{"formula": "MoO6W", "sg": "P4/mmm", "case": "under biaxial strain of +1% in the (001) plane", "xc": "GGA-PBEsol", "lowest q = 0 optical phonon frequency ν_opt (minus sign if imaginary) [cm-1]": -403.6}
{"formula": "AsBInSb", "sg": "R3m", "xc": "GGA-PBE", "lowest q = 0 optical phonon frequency ν_opt (minus sign if imaginary) [cm-1]": 22.92}
{"formula": "Al2SeS", "sg": "R3m", "xc": "PBE+D3(BJ)", "lowest q = 0 optical phonon frequency ν_opt (minus sign if imaginary) [cm-1]": 73.44, "average high-frequency dielectric constant": 6.412}
{"formula": "Co3Cu3O8", "sg": "R-3m", "xc": "SevenNet-0 (machine-learned potential)", "lowest q = 0 optical phonon frequency ν_opt (minus sign if imaginary) [cm-1]": -111.6}
{"formula": "GeO4Si", "sg": "Cmmm", "case": "+1.6% biaxial (001) strain at constant perpendicular cell length", "xc": "rigid-ion Morse (force field)", "lowest q = 0 optical phonon frequency ν_opt (minus sign if imaginary) [cm-1]": 177.2}
{"formula": "2H-CuGaO2", "sg": "P63/mmc", "case": "+0.8% biaxial strain in the (0001) plane", "xc": "GGA-PBE", "lowest q = 0 optical phonon frequency ν_opt (minus sign if imaginary) [cm-1]": 50.53}
{"formula": "NbV", "sg": "P21/m", "xc": "vdW-DF", "lowest q = 0 optical phonon frequency ν_opt (minus sign if imaginary) [cm-1]": 116.1}
{"formula": "AuAlO2", "sg": "R-3m", "xc": "MACE-MPA-0 (machine-learned potential)", "lowest q = 0 optical phonon frequency ν_opt (minus sign if imaginary) [cm-1]": 120.1}
{"formula": "Lu3O7Ta", "sg": "Cmmm", "xc": "SevenNet-l3i5 (machine-learned potential)", "lowest q = 0 optical phonon frequency ν_opt (minus sign if imaginary) [cm-1]": -191.1}
{"formula": "Sc3InBN5", "sg": "R3m", "xc": "SevenNet-0 (machine-learned potential)", "lowest q = 0 optical phonon frequency ν_opt (minus sign if imaginary) [cm-1]": -782.8}
{"formula": "AlInRb2Se4", "sg": "I-42m", "xc": "PET-OMat-S (machine-learned potential)", "lowest q = 0 optical phonon frequency ν_opt (minus sign if imaginary) [cm-1]": 44.76}
{"formula": "WN2", "sg": "P-6m2", "case": "+2% uniaxial strain along [1-100]", "xc": "GGA-PBE", "lowest q = 0 optical phonon frequency ν_opt (minus sign if imaginary) [cm-1]": 543.0, "average high-frequency dielectric constant": 13.96, "n_avg (long-wavelength limit, mean over directions)": 3.737}